DFT results

[ωB97X-D3(BJ)] gaseous Hf(OMe)4(PMe3), name: tetramethoxo(trimethylphosphine)hafnium: shortest Hf-O distance (center to ligand) = 1.955 Å, longest Hf-O distance (center to ligand) = 1.988 Å, Hf-P distance = 2.776 Å, smallest O-Hf-O angle = 99 degrees, largest O-Hf-O angle = 117 degrees, smallest O-Hf-P angle = 77 degrees